- Ba2CaOsN4 (Pmmn): HSE06 hybrid DFT calculated smallest direct gap 1.10 eV, calculated electronic band gap Eg with SOC included 1.11 eV, calculated minimum vertical band gap in the presence of SOC 1.18 eV
- RaEuCuFeO5 (P4mm, tetragonal): HSE06 hybrid DFT calculated smallest direct gap 2.85 eV
- MgZnSe2 (Pna21): HSE06 hybrid DFT calculated smallest direct gap 3.13 eV, calculated electronic band gap Eg with SOC included 2.99 eV, calculated minimum vertical band gap in the presence of SOC 2.99 eV
- NaC2O2 (P21/c): HSE06 hybrid DFT calculated smallest direct gap 4.06 eV, calculated electronic band gap Eg with SOC included 4.06 eV
- RbAgTcF6 (P-31c, trigonal): HSE06 hybrid DFT calculated smallest direct gap 4.71 eV
- Na2GdIO6 (P2_1/c, monoclinic): HSE06 hybrid DFT calculated smallest direct gap 4.66 eV, calculated electronic band gap Eg with SOC included 4.56 eV
- Bi(NO3)(SeO3) (C2/c, monoclinic): HSE06 hybrid DFT calculated smallest direct gap 4.52 eV, calculated electronic band gap Eg with SOC included 4.16 eV, calculated minimum vertical band gap in the presence of SOC 4.33 eV
- K3LaCl6 (P2_1/c, monoclinic): HSE06 hybrid DFT calculated smallest direct gap 6.88 eV, calculated electronic band gap Eg with SOC included 6.80 eV
- C10H14Br2Ru (P-1, triclinic): HSE06 hybrid DFT calculated smallest direct gap 3.50 eV, calculated electronic band gap Eg with SOC included 3.40 eV
- ZrGeO4 (I4_1/amd, tetragonal): HSE06 hybrid DFT calculated smallest direct gap 6.31 eV, calculated electronic band gap Eg with SOC included 6.31 eV
- Pb3SnI2Br6 (C2/m, monoclinic): r²SCAN+rVV10 calculated smallest direct gap 2.35 eV, calculated electronic band gap Eg with SOC included 1.74 eV
- Zn(H2SO4)2(HSO4)2 (P21/c): r²SCAN+rVV10 calculated smallest direct gap 6.51 eV
- TiGeTe6 (C2/m, monoclinic): HSE06 hybrid DFT calculated smallest direct gap 0.76 eV, calculated electronic band gap Eg with SOC included 0.48 eV, calculated minimum vertical band gap in the presence of SOC 0.62 eV
- K2SrBr2Cl2 (C2/m): r²SCAN+rVV10 calculated smallest direct gap 5.14 eV
- Hf3ZrO8 (P1, triclinic): HSE06 hybrid DFT calculated smallest direct gap 6.05 eV, calculated electronic band gap Eg with SOC included 5.76 eV, calculated minimum vertical band gap in the presence of SOC 6.04 eV
- Li2BaSrH6 (Fm-3m, cubic): HSE06 hybrid DFT calculated smallest direct gap 3.06 eV, calculated electronic band gap Eg with SOC included 3.06 eV